EAM (force field) gives Ti2Mo in Cmcm (remark: doubtful: it relaxed to a cell whose proportions differ from the given one's by over 8%; without LO-TO splitting) a highest zone-center phonon of 318 cm⁻¹.
DFT-PBEsol gives perovskite YRuO3 (+2.4% isotropic strain within the (010) plane) a magnetic moment of 0.17 μB per atom.
r2SCAN+D3(BJ) predicts that trigonal VTiS3Se in P3m1 has a computed band gap of 0.00 eV.
r2SCAN+SOC gives orthorhombic InGa2AuAs4 in Pmm2 (remark: doubtful: it includes the strain energy of another functional's geometry) a formation energy of -0.22 eV per atom.
PET-OMAD-S (machine-learned potential) predicts that hexagonal SrPdSb in P63/mmc (remark: without LO-TO splitting) has a highest zone-center phonon of 204 cm⁻¹.
MS-B86bl gives AuAl6Si2 in P-62m a formation energy of -0.07 eV per atom.
DFT-HSE06 predicts that tetragonal LaMo2Si2C in P4/mmm (+1.6% uniaxial deformation along [110]) has a computed band gap of 0.00 eV.
HSEsol gives Ba4Zn in I4/m a density of states within about 0.2 eV of the Fermi level of 0.948 states/eV per atom.
DFT-PBEsol predicts that orthorhombic MnNiO2 in Cmmm (12 GPa) has a longest distance from Ni to its first shell of neighbours of 2.117 Å and a change in volume of -5.836 %.
PET-OMat-S (machine-learned potential) gives hexagonal NaGeP in P63mc an elastic constant C44 of 14.75 GPa, a Poisson's ratio (Hill average) of 0.237, a longitudinal speed of sound in a polycrystal of 4.691 km/s, a transverse speed of sound in a polycrystal of 2.754 km/s and an elastic Debye temperature of 323.5 K.
DFT-PBEsol predicts that TaW2MoSi8 in Pmmm (remark: without LO-TO splitting) has a highest zone-center phonon of 437 cm⁻¹.
DFT-PBEsol gives rhombohedral InAlPSb in R3m (+1.2% uniaxial deformation along [1-100]) (remark: doubtful: differences from other cells or methods may come from unequal k-meshes, smearings or other settings) a lowest optical phonon at the zone centre (negative if imaginary) of 30.14 cm⁻¹.